We ran r2SCAN with half a core hole on an O atom (neighbours Zn at 1.93 Å (which has 3 O), Zn at 2.02 Å (4 O), In at 2.10 Å (5 O), In at 2.25 Å (6 O); 2.25 Å from the defect) at an O vacancy (charge +2; the missing O was bonded to 1 In and 3 Zn; nearest metals Zn at 1.9 Å, Zn at 2.1 Å, In at 2.6 Å, Zn at 2.9 Å and Ga at 3.3 Å) in amorphous InGaZnO4 (cooled at 270 K/ps) (1 eV broadening, energy scale calibrated to ZnO's measured peak) (remark: not checked against measurements; a learned potential made the glass; includes a lasting rearrangement of the glass) and found that its O K-edge XAS peak cross-section (1st of 5 peaks) is 1.00 Mb, its X-ray absorption cross-section σ at the 2nd of 5 O K-edge peaks is 0.93 Mb, its absolute height of the 3rd of 5 oxygen K-edge absorption peaks is 1.03 Mb, its O K-edge NEXAFS peak height (absolute cross section, 4th of 5 peaks) is 0.72 Mb and its O K-edge NEXAFS peak height (absolute cross section, 5th of 5 peaks) is 0.58 Mb.
When an O atom (of a hydroxyl; neighbours Zn at 1.92 Å (which has 4 O), Zn at 1.95 Å (4 O); H at 0.991 Å; 0.99 Å from the defect) at interstitial H (charge +1; as a hydroxyl; nearest metals Zn at 2.5 Å, Zn at 2.5 Å, Zn at 2.6 Å, Zn at 2.8 Å and Zn at 2.9 Å) in amorphous gallium zinc oxide with an atomic Ga:Zn ratio of 1:5 (1 eV broadening, energy scale calibrated to ZnO's measured peak) is calculated with r2SCAN with a full core hole (remark: not checked against measurements; a learned potential made the glass; includes a lasting rearrangement of the glass), the O K-edge XAS peak cross-section (1st of 2 peaks) is 0.74 Mb and the X-ray absorption cross-section σ at the 2nd of 2 O K-edge peaks is 1.51 Mb.
When an O atom (neighbours Ga at 1.82 Å (which has 4 O), Ga at 1.92 Å (5 O), Ga at 2.02 Å (5 O)) in amorphous In-Ga oxide (In:Ga = 1:5) (defect-free, quenched sample 8, 1 eV broadening, energy scale calibrated to ZnO's measured peak) is calculated with r2SCAN with a full core hole (remark: not checked against measurements; a learned potential made the glass), the O K-edge XAS peak cross-section (1st of 3 peaks) is 1.27 Mb, the X-ray absorption cross-section σ at the 2nd of 3 O K-edge peaks is 0.72 Mb and the absolute height of the 3rd of 3 oxygen K-edge absorption peaks is 0.45 Mb.
We ran LAK with a full core hole on r2SCAN geometries on an O atom (neighbours Zn at 1.96 Å (which has 4 O), Zn at 1.98 Å (4 O), In at 2.08 Å (5 O), In at 2.51 Å (6 O)) in amorphous indium gallium zinc oxide with an atomic ratio of In:Ga:Zn = 2:1:3 (defect-free, quenched sample 2, 1 eV broadening, energy scale calibrated to ZnO's measured peak) (remark: not checked against measurements; a learned potential made the glass) and found that its O K-edge XAS peak cross-section (1st of 3 peaks) is 0.94 Mb, its X-ray absorption cross-section σ at the 2nd of 3 O K-edge peaks is 0.85 Mb and its absolute height of the 3rd of 3 oxygen K-edge absorption peaks is 0.38 Mb.
We ran LAK with a full core hole on r2SCAN geometries on an O atom (neighbours Zn at 1.94 Å (which has 4 O), Zn at 1.96 Å (4 O), Zn at 2.12 Å (4 O), Zn at 2.12 Å (4 O)) in amorphous gallium zinc oxide with an atomic Ga:Zn ratio of 1:2 (defect-free, quenched sample 1, 1 eV broadening, energy scale calibrated to ZnO's measured peak) (remark: not checked against measurements; a learned potential made the glass) and found that its O K-edge XAS peak cross-section (1st of 2 peaks) is 1.11 Mb and its X-ray absorption cross-section σ at the 2nd of 2 O K-edge peaks is 0.44 Mb.
When an O atom (neighbours Zn at 1.98 Å (which has 4 O), Zn at 2.00 Å (5 O), In at 2.21 Å (6 O), In at 2.36 Å (6 O)) in amorphous indium zinc oxide with an atomic In:Zn ratio of 1:2 (defect-free, quenched sample 7, 1 eV broadening, energy scale calibrated to ZnO's measured peak) is calculated with LAK with a full core hole on r2SCAN geometries (remark: not checked against measurements; a learned potential made the glass), the O K-edge XAS peak cross-section (1st of 3 peaks) is 0.80 Mb, the X-ray absorption cross-section σ at the 2nd of 3 O K-edge peaks is 1.00 Mb and the absolute height of the 3rd of 3 oxygen K-edge absorption peaks is 0.34 Mb.